Calculated properties

TiRuO4 [P-421m]
functional: r²SCAN+U
largest atomic moment: 0.98 μB
magnetisation: 0.00 T
lead of parallel spins over the best other order: -156 meV per magnetic atom

AgCrVO4 (silver chromium vanadium oxide) [Pmma]
functional: r²SCAN+U
remark: the magnetic order is undecided
largest atomic moment: 2.38 μB
magnetisation: 0.00 T
lead of parallel spins over the best other order: -1 meV per magnetic atom

FeVS4 (iron vanadium sulfide) [I-4]
functional: r²SCAN
largest atomic moment: 3.44 μB
magnetisation: 0.00 T
lead of parallel spins over the best other order: -90 meV per magnetic atom

Cs2EuO2 (cesium europium oxide) [P-1]
functional: r²SCAN
remark: the magnetic order is undecided
largest atomic moment: 6.20 μB
magnetisation: 0.42 T
size of the spin polarisation at Fermi level: 83 %
lead of parallel spins over the best other order: 1 meV per magnetic atom

NbOF [P2/m]
functional: r²SCAN
largest atomic moment: 0.44 μB
magnetisation: 0.00 T
size of the spin polarisation at Fermi level: 0.00 %
lead of parallel spins over the best other order: -11 meV per magnetic atom

VO2·H2O [C2/c]
functional: r²SCAN+U
largest atomic moment: 1.50 μB
magnetisation: 0.00 T
lead of parallel spins over the best other order: -2 meV per magnetic atom

Ta3Fe3Co3ZnAl2 [Imm2]
functional: r²SCAN
largest atomic moment: 1.47 μB
magnetisation: 0.00 T
size of the spin polarisation at Fermi level: 0.00 %

Ir2SiO6 [P63/mcm]
functional: r²SCAN
remark: the magnetic order is undecided
largest atomic moment: 0.54 μB
magnetisation: 0.00 T
size of the spin polarisation at Fermi level: 0.00 %
lead of parallel spins over the best other order: 0.0 meV per magnetic atom

LiCuMn3Se4 [P-43m]
functional: r²SCAN
largest atomic moment: 4.25 μB
magnetisation: 0.00 T
lead of parallel spins over the best other order: -114 meV per magnetic atom

Nb3Mn2FeSi3 [Amm2]
functional: r²SCAN+rVV10
remark: the magnetic order is undecided
largest atomic moment: 2.76 μB
magnetisation: 0.23 T
size of the spin polarisation at Fermi level: 7 %
lead of parallel spins over the best other order: -159 meV per magnetic atom

YVI5 (yttrium vanadium iodide) [P-3]
functional: r²SCAN+U+rVV10
remark: the magnetic order is undecided
largest atomic moment: 2.74 μB
magnetisation: 0.13 T
lead of parallel spins over the best other order: 0.0 meV per magnetic atom

VCuSi2 (vanadium copper silicide) [I4/mmm]
functional: r²SCAN
remark: the magnetic order is undecided
largest atomic moment: 0.45 μB
magnetisation: 0.00 T
size of the spin polarisation at Fermi level: 0.00 %
lead of parallel spins over the best other order: -3 meV per magnetic atom